DFT results

With r2SCAN+rVV10 shifted to the HSE06 gap, we obtain for monoclinic Cs2 I4 In1 K1 [P2/m] a refractive index in the long-wavelength limit of 1.89, a high-frequency dielectric constant of 3.56, a real refractive index (589 nm) of 1.96, a long-wavelength Δn of 0.013, a birefringence Δn at 589 nm of 0.015 and a V_d of 16. With r2SCAN+rVV10, we obtain for monoclinic Ga1 La1 P1 [C2/m] a closest Ga–P contact distance of 2.36 angstrom and a closest La–P contact distance of 2.95 angstrom. With r2SCAN+rVV10, we obtain for rhombohedral Br12 Mn1 Nd7 [R-3] a mean atoms-in-molecules (AIM) charge on Nd of 1.59 e, a mean atoms-in-molecules (AIM) charge on Mn of -2.24 e and a mean atoms-in-molecules (AIM) charge on Br of -0.74 e. Calculations on orthorhombic Cd1 Li1 Np2 O8 [Cmm2] with r2SCAN+U yield a distance to the convex hull of 52 meV per atom and a D_calc of 7.50 g cm⁻³. With r2SCAN, we obtain for tetragonal Co1 N1 O1 Zn1 [P4/nmm] an electron effective mass of 2.80 m0. With r2SCAN+U, we obtain for Ca2CoNbO6 [P21/c] an energy separation ΔE to the next valence band of 0.00 eV. With r2SCAN, we obtain for TiIr3Zn2 [Cmmm] an electric field gradient (EFG) V_zz at titanium nuclei of 0.36 ×10²¹ V/m², a η_Q(Ti) of 0.34, a magnitude of the Ti quadrupole coupling constant of 2.14 MHz and a highest pure quadrupole resonance frequency of titanium of 0.453 MHz. Calculations on monoclinic Co1 La8 Pt2 Rh1 [P2/m] with r2SCAN yield an electric field gradient (EFG) V_zz at cobalt nuclei of 5.26 ×10²¹ V/m², a η_Q(Co) of 0.87, a magnitude of the Co quadrupole coupling constant of 53.4 MHz, a highest pure quadrupole resonance frequency of cobalt of 10.5 MHz, an electric field gradient (EFG) V_zz at rhodium nuclei of 11.2 ×10²¹ V/m² and a η_Q(Rh) of 0.64. With r2SCAN, we obtain for tetragonal Co1 Ni4 Ti5 [P4/mmm] an unscreened free-carrier plasma energy ħω_p of 4.44 eV, a lowest unscreened intraband plasma energy over electric-field directions of 2.80 eV, a lowest plasmon energy of 15.46 eV, a solar absorptivity of the opaque material of 44 %, a daylight transmission at 10 nm thickness of 31 % and a width of the photon-energy range with hyperbolic dispersion of 0.00 eV. With r2SCAN+rVV10, we obtain for cubic Br6 Cs2 Tc1 [Fm-3m] a m_e* (DOS) of 3.0 m0, an effective density of states for electrons at T = 300 K of 1.3e+20 cm^-3, a separation between the lowest conduction band and the next one of the same spin of 0.09 eV, a hole effective mass of 2.8 m0, a hole DOS mass m_dh of 5.0 m0 and an effective density of states in the valence band at 300 K of 2.8e+20 cm^-3. Calculations on orthorhombic Au1 Cu5 Zn2 [Pbam] with r2SCAN yield a mean imaginary dielectric constant ε₂ due to interband transitions at wavelengths of 800 to 2500 nm of 25. With r2SCAN, we obtain for tetragonal Fe1 Ni12 Pt3 [P4/mmm] a magnetic moment per atom of 0.85 μB/atom.